trigonal Fe<sub>3</sub>SrBa<sub>2</sub>O<sub>9</sub> (P-3m1) (applied [11-20]–[1-100] shear of +0.75%) was studied in r2SCAN meta-GGA (remark: doubtful: the cell's symmetry or starting geometry may have kept it from a lower structure), where its min. Fe–1NN distance equals 1.941 Å and its longest Fe–X distance (X = first-shell neighbor) equals 1.965 Å.